Si(100)-(2×1), with one F on each dimer atom, etch step F(g) → F (on the site's own Si), with the surface's Ge-Si (the named bond) parted (the first reaction of F• near the Si-Ge back bond of (*Ge)2(*SiF)SiF; Ge in place of two of the site's Si neighbours), 1.18 nm² cell by r²SCAN+rVV10 (remark: this method missed its lab check on barriers; a barrierless path may exist; a lower path may exist; another bond may react more easily; semilocal DFT tends to lower or remove radicals' barriers; the etchant has already bound at the start; the path was followed in a higher electronic state; the saddle may be that of another motion) -> ΔE‡ relative to the initial state 0.17 eV, TS energy relative to separated reactants -2.52 eV
α-cristobalite SiO2(101) slab with 4.9 single Si–OH groups per square nanometer of surface, reaction O-AlMe2* + AcOH → O-AlMe(OAc)* + CH4 (co-reactant's ligand exchange; following O-H* + AlMe3 → O-AlMe2* + CH4; the grafted Al is bonded to one O and one OH of the surface), A_cell = 1.63 nm² by RPBE//r²SCAN+rVV10 (remark: r2SCAN+rVV10 missed its lab check on barriers) -> intrinsic activation energy (adsorbed state to transition state) 0.38 eV, ETS relative to the separated reactants -0.03 eV, ΔE‡_rev (adsorbed products → TS) 1.54 eV
hydrogen-terminated (001) surface of GaP with 2×2 periodicity, reaction Zn(C2H5)2(g) + H* → ZnC2H5* + C2H6(g) (exchange with a surface group; the molecule's C atom bonds to the surface group's H atom, and the rest of the molecule stays on the surface) at a surface P atom, every dimer carrying one H, 1.18 nm² lateral cell by RPBE//r²SCAN+rVV10 (remark: not checked against measurements) -> intrinsic activation energy (adsorbed state to transition state) 0.71 eV, ETS relative to the separated reactants 1.18 eV, ΔE‡_rev (adsorbed products → TS) 1.88 eV, overall barrier for reaction and desorption, taken as the largest uphill energy difference from any earlier to any later state 1.18 eV
(0001)-oriented β-Si3N4 covered by NH2 and NH species at respective areal densities of 6.0 and 6.0 per nm², etch step (*N)GeF3 + HF(g) → *NH + GeF4(g) (HF breaking the last Ge-N back bond; once the site has reacted with 2 HF; Ge in place of the reacting Si atom; the site also has a dative bond to *NH; the site also has a dative bond to *NH2), A_cell = 1.50 nm² by HSE06-D3(BJ)//r²SCAN+rVV10 with a ωB97M-V cluster correction (remark: r2SCAN+rVV10 missed its lab check on barriers; a higher saddle may lie on the way; other bonds change too; the reference surface relaxed to a lower form) -> barrier height ΔE‡ above the adsorbed pre-reaction complex 1.61 eV, barrier height relative to the separated reactants 1.03 eV
Ge(111) surface with each topmost Ge atom bonded to one H atom, etch step (*Ge)GeH2F + HCl(g) → *GeH + GeH2ClF(g) (HCl breaking the last Ge-Ge back bond), A_cell = 1.25 nm² by HSE06-D3(BJ)//r²SCAN+rVV10 with a CCSD(T) cluster correction (remark: r2SCAN+rVV10 missed its lab check on barriers) -> barrier height ΔE‡ above the adsorbed pre-reaction complex 1.77 eV, barrier height relative to the separated reactants 1.47 eV, ΔE‡_rev (adsorbed products → TS) 1.77 eV